bare NiAl(110), Cl atom (bonded to W) of intact adsorbed WCl6, coverage 1.08 per nm² by r²SCAN ΔSCF on r²SCAN+rVV10 geometries (remark: its lab check passed, but had no case like this; partly dissociated, with a bond stretched by over 18%; may be in another magnetic state; at best metastable, as a reacted form is lower; a charge-transfer final state, so the main line may lie higher) -> core-level Cl 2p3/2 binding energy (from the Fermi level, calibrated to one measured line) 197.42 eV
surface-hydroxylated m-HfO$_2$(-111) (2.3 OH_t and 2.3 OH_br per nm²), Cl atom (bonded to Hf of the surface) of intact adsorbed SiH3Cl, at a coverage of 0.76/nm² by HSE06 ΔSCF on r²SCAN+rVV10 geometries (remark: its lab check passed, but had no case like this; partly dissociated, with a bond stretched by over 18%; at best metastable, as a reacted form is lower) -> core-level Cl 2p3/2 binding energy (from the vacuum level of the adsorbate-free surface, calibrated to one measured line) 203.38 eV
Si$_3$N$_4$(0001) (β phase, OH: 6.0 nm⁻², NH: 6.0 nm⁻²), Cl atom (bonded to B; one of 2 alike) of intact adsorbed BCl3, at a coverage of 0.67/nm² by PBEsol ΔSCF on r²SCAN+rVV10 geometries (remark: its lab check passed, but had no case like this; the surface is metastable, as it has a lower form; a bond of the surface opens) -> core-level Cl 2p3/2 binding energy (from the vacuum level of the adsorbate-free surface, calibrated to one measured line) 204.17 eV
bare (010)-oriented β-Ga$_2$O$_3$ surface, Cl atom (bonded to Ga of the surface) of reacted AlCl3 (split into AlCl2 (on Ga and O) and Cl (on Ga)), at a coverage of 0.73/nm² by r²SCAN ΔSCF on r²SCAN+rVV10 geometries (remark: its lab check passed, but had no case like this; the surface is metastable, as it has a lower form; other products may be lower) -> core-level Cl 2p3/2 binding energy (from the vacuum level of the adsorbate-free surface, calibrated to one measured line) 204.27 eV
Ru(0001) with a quarter monolayer of atomic oxygen adsorbed at hcp hollows in a (2×2) arrangement, Cl atom (in Cl4W; bonded to W) of reacted WCl6 (split into Cl4W (on O and Ru) and 2 × Cl (on Ru)), at a coverage of 0.99/nm² by RPBE ΔSCF on r²SCAN+rVV10 geometries (remark: its lab check passed, but had no case like this; other products may be lower) -> core-level Cl 2p3/2 binding energy (from the Fermi level, calibrated to one measured line) 197.92 eV
bilayer of a-Al$_2$O$_3$ on top of a-InGaZnO$_4$, added Cl atom (bonded to 1 Ga at 2.41 Å and 1 Zn at 2.46 Å with an angle of 142°; 0.6 Å into the amorphous InGaZnO4 from the interface) at an O vacancy with added 2 Cl (charge 0; 0.9 Å into the amorphous InGaZnO4 from the interface) in a stack by r²SCAN ΔSCF on HSE06 geometries (remark: atoms' shifts narrowly missed their lab check; one small model of the interface; includes a wider rearrangement of the stack) -> core-level Cl 2p3/2 binding energy (from the valence band maximum of amorphous InGaZnO4, calibrated to one measured line) 196.87 eV
Ge(100)-(2×1), with one OH and one H on each dimer, and every OH on the same side of the row, Cl atom (in Cl3Si; bonded to Si; one of 3 alike) of the adsorbed product of the step O-H* + SiCl4 → O-SiCl3* + HCl, coverage 0.78 per nm² by PBEsol ΔSCF on r²SCAN+rVV10 geometries (remark: its lab check passed, but had no case like this; the product may have lower forms) -> core-level Cl 2p3/2 binding energy (from the vacuum level of the adsorbate-free surface, calibrated to one measured line) 204.99 eV
clean amorphous Al$_2$O$_3$, Cl atom (bonded to Al, and to Al of the surface; Cl-Al 2.61 Å, Cl-surface Al 2.18 Å) of intact adsorbed AlCl3, at a coverage of 0.90/nm² by r²SCAN ΔSCF on r²SCAN+rVV10 geometries (remark: its lab check passed, but had no case like this; one small patch, and a learned potential made the glass; partly dissociated, with a bond stretched by over 18%; a bond of the surface opens) -> core-level Cl 2p3/2 binding energy (from the vacuum level of the adsorbate-free surface, calibrated to one measured line) 205.50 eV
GaN(10-10) with one NH$_2$ on each surface Ga atom and one H on each surface N atom, Cl atom (bonded to Mo; Cl-Mo 2.56 Å) of intact adsorbed MoO2Cl2, at a coverage of 1.01/nm² by HSE06 ΔSCF on r²SCAN+rVV10 geometries (remark: its lab check passed, but had no case like this) -> core-level Cl 2p3/2 binding energy (from the vacuum level of the adsorbate-free surface, calibrated to one measured line) 202.11 eV
bare (111)-oriented rhodium surface, Cl atom (bonded to 3 Rh of the surface) of the adsorbed product of the step TaCl5 → TaCl4* + Cl*, at a coverage of 1.01/nm² by r²SCAN ΔSCF on r²SCAN+rVV10 geometries (remark: its lab check passed, but had no case like this; the product may have lower forms) -> core-level Cl 2p3/2 binding energy (from the Fermi level, calibrated to one measured line) 198.52 eV
bare (110)-oriented tantalum surface, Cl atom (bonded to 3 Ta of the surface) of reacted SiMe3Cl (split into C3H9Si (on Ta) and Cl (on Ta)), at a coverage of 0.81/nm² by r²SCAN ΔSCF on r²SCAN+rVV10 geometries (remark: its lab check passed, but had no case like this; other products may be lower) -> core-level Cl 2p3/2 binding energy (from the Fermi level, calibrated to one measured line) 199.80 eV
clean GaAs(110), Cl atom (bonded to Ga of the surface) of the adsorbed product of the step TiCl4 → TiCl3* + Cl*, at a coverage of 0.74/nm² by r²SCAN ΔSCF on r²SCAN+rVV10 geometries (remark: its lab check passed, but had no case like this; the product may have lower forms) -> core-level Cl 2p3/2 binding energy (from the vacuum level of the adsorbate-free surface, calibrated to one measured line) 202.85 eV
bare Si(100), with buckled dimers (p(2×2)), Cl atom (bonded to Si of the surface; one of 2 alike) of reacted MoCl5 (split into Cl3Mo (on Si) and 2 × Cl (on Si)), coverage 0.85 per nm² by HSE06 ΔSCF on r²SCAN+rVV10 geometries (remark: its lab check passed, but had no case like this; other products may be lower) -> core-level Cl 2p3/2 binding energy (from the vacuum level of the adsorbate-free surface, calibrated to one measured line) 203.97 eV
bare hexagonal La$_2$O$_3$(0001) surface, Cl atom (bonded to 3 La of the surface) of reacted Si2Cl6 (split into Cl4Si2 (on La and O) and 2 × Cl (on La)), at a coverage of 0.83/nm² by r²SCAN ΔSCF on r²SCAN+rVV10 geometries (remark: its lab check passed, but had no case like this; other products may be lower; a little less sure, as it converged slowly) -> core-level Cl 2p3/2 binding energy (from the vacuum level of the adsorbate-free surface, calibrated to one measured line) 202.43 eV
bare rutile-phase TiO$_2$ (110) substrate, Cl atom (bonded to Ti of the surface) of reacted MoO2Cl2 (split into ClMoO2 (on O and Ti) and Cl (on Ti)), at a coverage of 0.87/nm² by PBEsol ΔSCF on r²SCAN+rVV10 geometries (remark: its lab check passed, but had no case like this; other products may be lower) -> core-level Cl 2p3/2 binding energy (from the vacuum level of the adsorbate-free surface, calibrated to one measured line) 203.90 eV
amorphous SiO2 with 4.1 F per nm², Cl atom (bonded to Al; one of 3 alike) of intact adsorbed AlCl3, coverage 0.69 per nm² by r²SCAN ΔSCF on r²SCAN+rVV10 geometries (remark: its lab check passed, but had no case like this; one small patch, and a learned potential made the glass; the surface is metastable, as it has a lower form) -> core-level Cl 2p3/2 binding energy (from the vacuum level of the adsorbate-free surface, calibrated to one measured line) 204.77 eV
bare (111)-oriented gold surface, Cl atom (bonded to 3 Au of the surface) of the adsorbed product of the step MoCl5 → MoCl4* + Cl*, at a coverage of 0.86/nm² by r²SCAN ΔSCF on r²SCAN+rVV10 geometries (remark: its lab check passed, but had no case like this; the real surface's full reconstruction is left out; the product may have lower forms) -> core-level Cl 2p3/2 binding energy (from the Fermi level, calibrated to one measured line) 197.36 eV
clean Cu$_2$O(111), Cl atom (in Cl2HSi; bonded to Si, and to Cu of the surface) of reacted SiHCl3 (split into Cl2HSi (on Cu and O) and Cl (on Cu)), at a coverage of 0.81/nm² by HSE06 ΔSCF on r²SCAN+rVV10 geometries (remark: its lab check passed, but had no case like this; another termination may be more stable; the surface is metastable, as it has a lower form; includes a rearrangement of the slab; other products may be lower) -> core-level Cl 2p3/2 binding energy (from the vacuum level of the adsorbate-free surface, calibrated to one measured line) 205.75 eV
Si0.5Ge0.5(100)-(2×1), with one H on each dimer atom, Cl atom (bonded to Ta; Cl-Ta 2.26 Å) of intact adsorbed TaCl5, coverage 0.82 per nm² by HSE06 ΔSCF on r²SCAN+rVV10 geometries (remark: its lab check passed, but had no case like this; one random arrangement of the alloy) -> core-level Cl 2p3/2 binding energy (from the vacuum level of the adsorbate-free surface, calibrated to one measured line) 204.43 eV
(0001) face of AlN with three quarters of its outermost aluminum atoms bound to NH$_2$ and the remainder to NH$_3$, Cl atom (in ClF, which has no bond to the surface; bonded to F; accepting 2 H bonds from N) of reacted ClF3 (split into ClF2 (with no bond to the surface) and F (on H)), at a coverage of 1.00/nm² by r²SCAN ΔSCF on r²SCAN+rVV10 geometries (remark: its lab check passed, but had no case like this; the slab has an unscreened polarization field; the slab's own field lowers the top's lines by roughly 0.55 eV against the substrate's; other products may be lower; less sure, as electrons probably drifted into a level that the hole pulls down) -> core-level Cl 2p3/2 binding energy (from the vacuum level of the adsorbate-free surface, calibrated to one measured line) 204.34 eV
hydroxylated wurtzite-phase ZnO(10-10) carrying 3.0 terminal and 3.0 bridging OH with 3.0 co-adsorbed H$_2$O per nm², Cl atom (in AlCl2; bonded to Al; one of 2 alike) of the adsorbed product of the step O-H* + AlCl3 → O-AlCl2* + HCl, at a coverage of 0.75/nm² by PBEsol ΔSCF on r²SCAN+rVV10 geometries (remark: its lab check passed, but had no case like this; the product may have lower forms) -> core-level Cl 2p3/2 binding energy (from the vacuum level of the adsorbate-free surface, calibrated to one measured line) 203.59 eV
fluorinated rutile SnO$_2$(110) surface (4.7 terminal F/nm², 4.7 bridging F/nm²), Cl atom (in Cl2MoO2; bonded to Mo; one of 2 alike) of reacted MoO2Cl2 (turned into Cl2FMoO2 (with F from the slab, on F and Sn)), at a coverage of 0.78/nm² by HSE06 ΔSCF on r²SCAN+rVV10 geometries (remark: its lab check passed, but had no case like this; other products may be lower) -> core-level Cl 2p3/2 binding energy (from the vacuum level of the adsorbate-free surface, calibrated to one measured line) 204.72 eV
bare (111)-oriented iridium surface, Cl atom (in Cl4Mo; bonded to Mo) of the adsorbed product of the step MoCl5 → MoCl4* + Cl*, at a coverage of 0.98/nm² by RPBE ΔSCF on r²SCAN+rVV10 geometries (remark: its lab check passed, but had no case like this; the product may have lower forms) -> core-level Cl 2p3/2 binding energy (from the Fermi level, calibrated to one measured line) 197.88 eV
bare TiN(100), Cl atom (in Cl3Ti; bonded to Ti, and to Ti of the surface; one of 3 alike) of the adsorbed product of the step TiCl4 → TiCl3* + Cl*, coverage 0.86 per nm² by RPBE ΔSCF on r²SCAN+rVV10 geometries (remark: its lab check passed, but had no case like this; not fully relaxed in its magnetic state; the product may have lower forms) -> core-level Cl 2p3/2 binding energy (from the Fermi level, calibrated to one measured line) 199.30 eV